L12 Ni3Sn (Pm-3m), +1.5% biaxial strain in the (001) plane by HSE06 => DOS near EF (about ±0.2 eV) 0.409 states/eV per atom, mean Fermi velocity ⟨vF⟩ 2.350 10⁵ m/s, energy relative to the unstrained structure 4.273 meV atom⁻¹, mean in-plane stress (negative in compression) 3.544 GPa
iron gallium telluride (FeGa2Te4) (P-42m) by SCAN+rVV10 (remark: not the ground state) => formation energy from the elements -0.21 eV atom⁻¹
Au-Ag compound Au3Ag2 (C2/m), at 2 GPa by WC => mean atomic volume 17.0 Å^3/atom
In2Ga3P3As2 (R3m) by PBEsol => formation energy from the elements -0.26 eV atom⁻¹